DFT results

| Compound | Symmetry | System | Theory | Remark | Surface energy [J/m2] |
|---|---|---|---|---|---|
| CsCl-type YMg | - | (2 1 0) slab | r²SCAN | - | 1.12 |
| Dy3Cu3Sb4 | I-43d | (1 1 1) slab | r²SCAN | may be polar | 1.17 |
| K2Cd3SnP4 | Cm | (0 0 1) slab | r²SCAN | - | 0.38 |
| Y5N4 | P-3m1 | (01-12) slab | DFT-LDA | - | 1.36 |
| TiCrC2 | R-3m | (10-14) slab, without spin polarization | GGA-PBEsol | - | 1.48 |
| HfRuGa | P-62m | (11-21) surface | r²SCAN | - | 2.10 |
| LaAg2Sb2 | P4/nmm | (1 1 0) slab | r2SCAN+rVV10 | - | 0.62 |
| Mo3Mn3B8 | Pmm2 | (1 1 1) slab | r²SCAN | - | 2.15 |
| Sr2Au5Zn5 | Pmmm | (012) surface | r²SCAN | - | 0.91 |
| P2H | C2/m | (2 0 1) slab | r2SCAN+rVV10 | - | 0.20 |
| VFe4Co | P3m1 | (01-12) slab | r²SCAN | - | 2.58 |
| Cs2TeS2 | Cmc21 | (1 1 1) slab | r2SCAN+rVV10 | - | 0.29 |
| CuGeON | Pmc21 | (0 1 1) slab | r²SCAN | may be polar | 1.05 |
| Tl8S3Cl2 | C2/m | (1 1 1) slab | r2SCAN+rVV10 | perhaps lowered by a distortion | 0.27 |
| Ti2Si2O7 | C2/m | (1 1 1) slab | r2SCAN+rVV10 | - | 1.32 |
| Ca3SnF2 | Cmcm | (1 3 0) slab | r²SCAN | - | 0.76 |
| RbAgPS3 | P21/c | (010) surface | r²SCAN | - | 0.11 |
| Bi4GeSe7 | P-3m1 | (10-13) slab | r2SCAN+rVV10 | - | 0.45 |
| Sr4Ti5Si4O22 | C2/m | (111) surface | r²SCAN | - | 1.18 |
| Cu3InTe4 | P-4m2 | (1 1 1) slab | r²SCAN | - | 0.35 |
| CaPb2UO6 | P21/c | (111) surface | r²SCAN | perhaps lowered by a distortion | 0.58 |
| La2CdO4 | Fd-3m | (1 1 1) slab | r²SCAN | - | 0.55 |
| Fe13Rh3 | P4/mmm | (2 1 1) slab | r²SCAN | - | 2.57 |
| PaZnGa | P63/mmc | (0001) surface | r²SCAN | - | 1.46 |
| K3SbSe3 | P213 | (100) surface | r2SCAN+rVV10 | - | 0.31 |
| Cu2AlBSe4 | I-4 | (1 0 3) slab | r2SCAN+rVV10 | - | 0.69 |
| Sr3Au2 | R-3 | (11-20) slab | r²SCAN | - | 0.50 |
| PdPtSi2 | P21/m | (2 1 0) slab | r²SCAN | - | 1.40 |
| CaCu10Zn2 | Fmmm | (010) surface | r²SCAN | - | 1.32 |
| SrCaMgP2 | Cmc21 | (0 1 0) slab | r2SCAN+rVV10 | - | 1.05 |
| NaHgF3 | Pnma | (1 2 1) slab | r2SCAN+rVV10 | perhaps lowered by a distortion | 0.47 |
| CsHg3Bi | Cmcm | (2 2 1) slab | r2SCAN+rVV10 | perhaps lowered by a distortion | 0.43 |